Computed values

[ωB97X-D3(BJ)] the gas-phase ligand exchange Ni(acac)2 + SiH2I2 → Ni(acac)I + SiH2IOC(CH3)(CHC(CH3)(O)), acac: acetylacetonate (remark: a ground state's spin is unsure): d(Ni-O) for the reacting bond of reactant 1 = 1.93 Å, Mayer bond order of the first reactant's reacting nickel–oxygen bond = 1.03, Hirshfeld charge of Ni in the first reactant = 0.42 e